DFT results

At the LDA on r2SCAN+rVV10 geometries level, a free-standing ZrO$_{2}$ slab (parent phase: tetragonal P42/nmc, orientation: (101), cation layers: 6) (indexed on a 3.6 × 3.6 × 5.2 Å cell, with 2 H2O taken up on each face, doped with 1 Si for Zr per 45 Å² cell, dopants in the outermost cation layer) (remark: not checked against measurements) shows a solution energy with α-cristobalite consumed and monoclinic ZrO$_{2}$ released of -0.152 eV per Si.
At the LDA on r2SCAN+rVV10 geometries level, an unsupported (110) slab of rutile TiO$_{2}$ (space group P42/mnm) containing 6 cation layers (2×1 cell, bare, 1 Si_Ti per 38 Å² cell, dopants in the second cation layer) (remark: not checked against measurements) shows a solution energy (taking up α-cristobalite and giving off rutile TiO2) of 0.727 eV per Si and a change in vacuum-level discontinuity on dopant incorporation (surface near the dopants minus remote surface) of 0.09 eV.
At the PBEsol on r2SCAN+rVV10 geometries level, an unsupported (100) nanosheet comprising 6 cationic layers of orthorhombic Pca21-HfO$_{2}$ (c is the polar axis, 1×2 in-plane supercell, bare, 1 Si on Hf sites per 51 Å² cell, in the film's middle layers) (remark: not checked against measurements; includes the doped film's leaving its phase) shows a solution energy with α-cristobalite consumed and monoclinic HfO$_{2}$ released of 0.126 eV per Si.